{"formula": "HfNiSi2", "sg": "P4/nmm", "xc": "r²SCAN", "lattice constant a [Å]": 3.673, "lattice constant c [Å]": 8.757}